First-principles data

Formula & Case & Functional & Remark & Result \\
\hline
an O dangling bond (backed by one Si) with added H near the interface of SiO2 on Si(001) under 1.5% biaxial compression & 5.4 Å into the amorphous SiO2 from interface 1 & HSE06 & one site in one model & net spin moment of the cell at charge 0 0.00 μ_B \\
In adsorbed on free-standing single-layer GaS & - & HSE06 & such sites, shapes and spins missed their lab check & total spin magnetisation (q = +1) 0.0 μ_B; shortest In–S interatomic distance at charge +1 3.12 Å; h_In above the outer atomic plane (q = +1) 2.34 Å; net atomic charge of In from Bader analysis, charge state +1 0.79 e; total spin magnetisation (q = 0) 1 μ_B; shortest In–S interatomic distance at charge 0 3.00 Å \\
interstitial C near the interface of SiO2 on 4H-SiC(1-100) & 0.9 Å into the 4H-SiC from interface 1, bonded to 3 C at charge +2, bonded to 3 C + 1 Si at charge -2 & HSE06 & one site in one model; the defect moves or rebonds away from this site & net spin moment of the cell at charge +1 1 μ_B; C–C bond length, the shortest bond of the C atom, in charge state +1 1.473 Å; intrinsic atomic orbital charge, C atom, q = +1 0.19 e; Hirshfeld spin moment of the Si atom carrying the most spin, charge state +1 0.54 μ_B \\
interstitial O near the Al2O3/GaN(0001) interface & 0.0 Å into the GaN from interface 2, the N face, (000-1), of GaN against Al2O3, bonded to 3 Ga at charge +2, bonded to 3 Al at charge -2 & HSE06 & one site in one model & net spin moment of the cell at charge -1 1 μ_B; length of the shortest bond formed by the O atom, with Al, charge state -1 1.791 Å; intrinsic atomic orbital charge, O atom, q = -1 -0.88 e; Hirshfeld spin moment of the N atom carrying the most spin, charge state -1 0.72 μ_B \\
O vacancy near the interface of HfO2/SiO2 on Si(001) (model 2) & 0.1 Å into the amorphous SiO2 from interface 3, the second interface of SiO2 with HfO2, at a site bonded to 1 Hf + 1 Si & HSE06 & one site in one model & net spin moment of the cell at charge +2 0.00 μ_B; shortest interatomic distance across the vacant site, Si-Hf, for charge state q = +2 4.93 Å \\
In on Si's site near the interface of pseudomorphic Si0.75Ge0.25 on Si(001) & 2.0 Å into the Si from interface 1, at a site bonded to 4 Si & HSE06 & one site in one model & net spin moment of the cell at charge 0 1 μ_B; length of the shortest bond formed by the In atom, with Si, charge state 0 2.514 Å; intrinsic atomic orbital charge, In atom, q = 0 -0.06 e; Hirshfeld spin moment of the Si atom carrying the most spin, charge state 0 0.10 μ_B \\
V_O–2F complex near the interface of m-HfO2(001) on a-SiO2 & 6.2 Å into the amorphous SiO2 from interface 1 & HSE06 & one site in one model & net spin moment of the cell at charge 0 0.00 μ_B \\
germanium vacancy (V_Ge) in the vicinity of the Ge(001)-GeO2 interface & 8.4 Å into the Ge from interface 2, at a site bonded to 4 Ge & HSE06 & one site in one model & net spin moment of the cell at charge +1 1 μ_B; minimum Ge–Ge distance across the vacancy (q = +1) 3.55 Å; Hirshfeld spin moment of the Ge atom carrying the most spin, charge state +1 0.29 μ_B \\
Se vacancy with added F near the interface of amorphous HfO2 on monolayer WSe2 & 1.6 Å into the monolayer WSe2 from interface 1 & HSE06+D3(BJ) & one site in one model; its depth differs with its charge & net spin moment of the cell at charge -3 0.00 μ_B; length of the shortest bond formed by the F atom, with Hf, charge state -3 1.916 Å; intrinsic atomic orbital charge, F atom, q = -3 -0.51 e \\
V_Al near the SiO2/Al0.25Ga0.75N interface on the polar faces of Al0.25Ga0.75N & 1.4 Å into the Al0.25Ga0.75N from interface 2, the N face, (000-1), of Al0.25Ga0.75N against SiO2, at a site bonded to 4 N & HSE06 & one site in one model & net spin moment of the cell at charge +2 1 μ_B; minimum N–N distance across the vacancy (q = +2) 1.17 Å; Hirshfeld spin moment of the N atom carrying the most spin, charge state +2 0.52 μ_B \\
one H atom on freestanding h-BN monolayer with a 4-atom nanopore (one B and its 3 nearest neighbours missing) & at the transition state for passing through & HSE06-D3(BJ) on r2SCAN+rVV10 geometries & bonds of the sheet break open & total m_spin 1 μ_B; calculated electronic bandgap at the Gamma point (periodic sheet, 68 atoms) 1.47 eV \\
an O vacancy with added NH near the interface of amorphous SiO2 on amorphous InGaZnO4 & 0.3 Å into the amorphous SiO2 from interface 1 & HSE06 & one site in one model; the passivant doesn't stay bonded at the defect & net spin moment of the cell at charge +5 1 μ_B; Hirshfeld spin moment of the N atom carrying the most spin, charge state +5 0.42 μ_B \\
Si DB (N_3 back-bonds) with added Br, Si3N4 on polar GaN, near-interface & 1.0 Å into the amorphous Si3N4 from interface 2, the N face, (000-1), of GaN against Si3N4 & HSE06 & one site in one model; the defect moves or rebonds away from this site & net spin moment of the cell at charge 0 0.00 μ_B; length of the shortest bond formed by the Br atom, with Si, charge state 0 2.192 Å; intrinsic atomic orbital charge, Br atom, q = 0 -0.16 e \\
near-interface oxygen vacancy in a-La2O3/a-HfO2 & 2.2 Å into the amorphous HfO2 from interface 2, at a site bonded to 4 Hf & HSE06 & one site in one model & net spin moment of the cell at charge +1 1 μ_B; minimum Hf–Hf distance across the vacancy (q = +1) 3.30 Å; Hirshfeld spin moment of the Hf atom carrying the most spin, charge state +1 0.22 μ_B \\
an N dangling bond (backed by two Ga and one Al) with added F near the interface of Si3N4 on the polar faces of Al0.25Ga0.75N & 1.0 Å into the Al0.25Ga0.75N from interface 2, the N face, (000-1), of Al0.25Ga0.75N against Si3N4 & HSE06 & one site in one model; the passivant doesn't stay bonded at the defect; the defect moves or rebonds away from this site; its depth differs with its charge & net spin moment of the cell at charge -2 0.00 μ_B; length of the shortest bond formed by the F atom, with Si, charge state -2 1.657 Å; intrinsic atomic orbital charge, F atom, q = -2 -0.55 e \\
interstitial O near the interface of Al2O3 on cation-terminated In0.5Ga0.5As(001) & 0.8 Å into the In0.5Ga0.5As from interface 2, the lower cation-terminated (001) face of In0.5Ga0.5As against Al2O3, bonded to 1 As + 1 In at charge 0, bonded to 1 Ga + 2 In at charge -2 & HSE06 & one site in one model & net spin moment of the cell at charge -1 1 μ_B; length of the shortest bond formed by the O atom, with Ga, charge state -1 1.898 Å; intrinsic atomic orbital charge, O atom, q = -1 -0.83 e; Hirshfeld spin moment of the As atom carrying the most spin, charge state -1 0.34 μ_B \\